Simulation summary

[ωB97X-D3(BJ)] gaseous ScH(iPr)2⁺, doublet, cation of: hydridodiisopropylscandium: distance from central Sc to ligand H = 1.794 Å, shortest central atom–ligand distance d(Sc–C) = 2.061 Å, maximum centre-to-ligand Sc–C distance = 2.408 Å, C–Sc–C angle = 122 degrees, narrowest C–Sc–H angle = 118 degrees, max. bond angle C-Sc-H = 120 degrees
[ωB97X-D3(BJ)] the gas-phase ligand exchange ScBr3 + SiH2Cl2 → ScHBr2 + SiHBrCl2: r(Sc–H) for the bond formed in the first product = 1.78 Å, Mayer bond order of the new Sc-H bond in the first product = 0.97, Hirshfeld atomic charge of scandium in product 1 = 0.65 e, distance between the newly bonded Si and Br atoms in the second product = 2.19 Å, MBO of the newly formed Si–Br bond in product 2 = 1.21, Hirshfeld (stockholder) charge on the second product's Si atom = 0.33 e